Within rev-vdW-DF2, the band of the wag of CH2 bonded to C and N (mixed with the umbrella of CH3 bonded to C; one mode per cell) at the reacting site after the step Ge-H* + Hf(NEtMe)4 → Ge-NEtMe* + HfH(NEtMe)3 on Ge(100)-(2×1) with the dangling bond of each dimer atom saturated by H (1.3 nm² cell) (remark: the product may have lower forms) is found to have a harmonic wavenumber of 1333 cm-1.
SiH3SiH2SiH2 adsorbed on Ru/Si-terminated CsCl-type RuSi(110) precovered with 7.2 Cl per nm² (0.97 nm² cell) was studied in optB88-vdW//rev-vdW-DF2 (remark: the same calculation in rev-vdW-DF2 missed its lab check on clean surfaces; the surface itself rearranges; the layer rearranges into a higher form than its reference, and a lower one may exist), where its formation energy (against SiH4(g) and H2(g)) equals -0.93 eV.
Within GGA-PBEsol, Y-substituted m-phase HfO2 (P21/c) with an Y cation fraction of 12.5% and a compensating O-vacancy fraction of 3.12% (clamped to the polar phase's (111) plane at +2% biaxial strain, in its own lowest orientation, one quasi-random Hf28Y4O62 cell) (remark: not checked against measurements) is found to have an energy relative to the polar Pca21 film of 5.2 meV per formula unit.
diffusion of the interstitial F along the Σ11 (113)[1-10] symmetric tilt grain boundary in L12 Al3Sc was studied in RPBE (remark: not checked against measurements), where its segregation energy from the same defect in bulk Al3Sc (negative if bound) equals -1.17 eV.
Within HSE06 on r2SCAN geometries, a Ga atom (neighbours O at 1.84, 1.86 and 1.96 Å; H at 1.55 Å; nearest metal Ga at 3.12 Å; 1.55 Å from the defect) at an O vacancy holding one H (charge 0; as H on metal; the missing O was bonded to 2 Ga and 1 Zn; nearest metals Ga at 1.8 Å, Ga at 1.8 Å, Ga at 3.5 Å, Zn at 3.6 Å and Zn at 3.6 Å) in amorphous Ga-Zn oxide (Ga:Zn = 1:1) (remark: a learned potential made the glass; this form is never the stable one in HSE06) is found to have a net s spin on the atom (in its PAW sphere) of 0.008 electrons, a net p spin on the atom (in its PAW sphere) of 0.016 electrons and a net d spin on the atom (in its PAW sphere) of 0.010 electrons.
Within optB88-vdW//rev-vdW-DF2, NbBr5(ads) → NbBr4(ads) + Br(ads) on NbSi2(10-12) (Si termination, Cl precoverage 7.8 nm⁻²) (1.53 nm² cell) (remark: the same calculation in rev-vdW-DF2 missed its lab check on clean surfaces' barriers; the layer has a lower arrangement that the search missed; the surface itself rearranges; the layer rearranges into a higher form than its reference, and a lower one may exist; it binds differently on the clean surface) is found to have an energy of the transition state less that on the clean surface, both relative to the gas of 2.52 eV.
Within harmonic transition-state theory on rev-vdW-DF2, *CHCHCCH(O)CH2CH2CCH → *CHCHCCH(O)CH2CH2CC + *H over Rh(100) (remark: this method missed its lab check on barriers) is found to have a log10 of the forward rate constant in s⁻¹ (200 °C) of 7.2, a log10 of the forward rate constant in s⁻¹ (300 °C) of 8.3, a log10 of the forward rate constant in s⁻¹ (400 °C) of 9.1 and a log10 of the backward rate constant in s⁻¹ (300 °C, per site at unit coverages) of 6.5.
the gas-phase dissociative electron attachment e⁻ + ScH(NEtMe)2 → Sc(NEtMe)2⁻ + H was studied in B2GP-PLYP-D3(BJ)//ωB97X-D3(BJ) (remark: not checked against measurements), where its thermochemical threshold energy at 0 K equals 2.55 eV.